DFT results

formula  space group  case  functional  remark  result
AuHO2  Pmn21  sheet, 5 layers  rVV10  -  thickness between the outermost atoms 14.67 Å; mean interlayer distance 3.363 Å
Sb2SeTe2  -  Br substituting for Se (BrSe) in a sheet, doped with 14.3% bromine, biaxially strained in-plane by +0.75%  DFT-PBEsol  -  thickness between the outermost atoms 7.264 Å; mean distance between the dopant and its 3 nearest neighbours 3.036 Å; relative change in area per atom 0.000 %
As2Se3  -  neutral Se monovacancy (VSe) (site 1 of 3) in a sheet, 30-atom supercell  DFT-PBE  -  thickness between the outermost atoms 6.069 Å; mean radial displacement of the defect's first coordination shell (positive outward) -0.208 Å; maximum host-atom displacement 0.641 Å
TiS3  -  neutral Ti monovacancy (VTi) in a sheet, 32-atom supercell  DFT-r2SCAN  -  thickness between the outermost atoms 6.037 Å; mean radial displacement of the defect's first coordination shell (positive outward) 0.331 Å; maximum host-atom displacement 0.724 Å
Au  -  (110) film, about 9 Å thick, with Cu for the outermost Au  DFT-PBEsol  doubtful  thickness between the outermost atoms 6.385 Å; substituent–host NN distance in the slab 2.532 Å
MoSTe  -  P substituting for S in a sheet, 14.3% P  DFT-PBEsol  -  thickness between the outermost atoms 3.362 Å; mean distance between the dopant and its 3 nearest neighbours 2.398 Å; relative change in area per atom 1.018 %
C  -  B substitutional (BC) in a sheet, doped with 12.5% boron  DFT-PBE  -  thickness between the outermost atoms 0.000 Å; mean distance between the dopant and its 3 nearest neighbours 1.495 Å; relative change in area per atom 4.362 %
PtS2  -  Al substituting for Pt in a sheet, 25% Al  DFT-PBEsol  -  thickness between the outermost atoms 2.525 Å; mean distance between the dopant and its 6 nearest neighbours 2.413 Å; relative change in area per atom -1.878 %
W2S3Se  -  neutral Se-on-S antisite (site 2 of 3) in a sheet, 36-atom cell  DFT-PBEsol  -  thickness between the outermost atoms 3.314 Å; mean radial displacement of the defect's first coordination shell (positive outward) 0.005 Å; maximum host-atom displacement 0.045 Å
Hf6Ta2TeSSe14  -  neutral Hf monovacancy (VHf) (site 4 of 4) in a sheet, 24-atom supercell  DFT-PBE  -  thickness between the outermost atoms 3.521 Å; mean radial displacement of the defect's first coordination shell (positive outward) 0.070 Å; maximum host-atom displacement 0.188 Å
GeI2  -  neutral I monovacancy (VI) in a sheet, 36-atom supercell  DFT-PBE  -  thickness between the outermost atoms 3.584 Å; mean radial displacement of the defect's first coordination shell (positive outward) -0.141 Å; maximum host-atom displacement 0.238 Å
tetragonal LiOH  P4/nmm  2D slab, 3L  r2SCAN+D3(BJ)  -  thickness between the outermost atoms 11.90 Å; mean interlayer distance 4.146 Å
MgNSe3  -  neutral Se-on-Mg antisite defect (SeMg) in a sheet, 30-atom supercell  DFT-PBEsol  -  thickness between the outermost atoms 3.548 Å; mean radial displacement of the defect's first coordination shell (positive outward) 0.096 Å; maximum host-atom displacement 0.224 Å
HfZrSnSe6  -  neutral Hf monovacancy (VHf) in a sheet, 36-atom supercell  DFT-PBEsol  -  thickness between the outermost atoms 3.263 Å; mean radial displacement of the defect's first coordination shell (positive outward) 0.052 Å; maximum host-atom displacement 0.167 Å
ZrSSe  -  neutral S monovacancy (VS) in a sheet, 36-atom supercell  DFT-r2SCAN  -  thickness between the outermost atoms 3.253 Å; mean radial displacement of the defect's first coordination shell (positive outward) 0.419 Å; maximum host-atom displacement 0.422 Å
SnSe2  -  Br substituting for Se in a sheet, 4.17% Br  DFT-PBE  -  thickness between the outermost atoms 3.380 Å; mean distance between the dopant and its 3 nearest neighbours 2.982 Å; relative change in area per atom 0.535 %